First-principles data

- Cu₂ZnSiSSe₃ (Cm), +0.8% biaxial strain in the (001) plane: HSE06 min. optical phonon freq. at Γ (imag. as negative) 68.59 1/cm
- Cd₃In₂O₆ (R3m): DD-r²SCANH computed lowest direct bandgap 1.823 eV
- MgZn₂Cd₃Se₃Te₃ (Cm): HSE06 computed Eg 1.17 eV
- CaCd2Zn2Te5 (R3m): r2SCAN (remark: without LO-TO splitting) ω_max(Γ) 232 1/cm
- Sr₂CaPbS₄ (P2/m): HSE06 computed Eg 3.13 eV
- SiGeS₂Se₂ (P1): PBEsol maximum zone-centre vibrational frequency of the computational cell 519.7 1/cm, enthalpy of mixing ΔH_mix from the Cc end members GeSSe and SiSSe -4.617 meV/atom
- Sr2ZnO2Cl2 (I4/mmm): HSE06 computed lowest direct bandgap 5.086 eV, hole effective mass (harmonic mean over directions) 0.690 mₑ
- BaTiN₂ (P4/nmm): PET-OMAD-S (machine-learned potential) (remark: without LO-TO splitting) ω_max(Γ) 764 1/cm
- InGa₃P₂Sb₂ (Pm), -4.5% uniaxial strain along [100]: r2SCAN volume 24.9 A^3/atom
- Pt₂NiGe (Fmmm): PET-OMat-S (machine-learned potential) ΔEf -0.32 eV atom⁻¹
- In₃AlP₃As (Amm2): SevenNet-0 (machine-learned potential) ΔEf -0.31 eV atom⁻¹
- LaPdSn (P-62m), +3% uniaxial strain along [11-20]: TM N(E) within ~0.2 eV of EF 0.298 states/eV per atom
- SrNi2Si2 (I4/mmm), -2.4% biaxial strain in the (001) plane: HSE06 computed Eg 0.00 eV
- TiSnO₄ (I4̄m2), +1.5% biaxial strain in the (001) plane: PET-OMAD-S+D3(BJ) (machine-learned potential) total energy per atom referenced to zero strain 3.950 meV/atom, half-trace of the in-plane stress tensor (compression negative) 3.402 GPa
- chalcopyrite AgInTe₂: r2SCAN min. optical phonon freq. at Γ (imag. as negative) 29.06 1/cm
- Cs₃RbHFBr₂ (Pm): PBEsol bulk modulus B0 13 GPa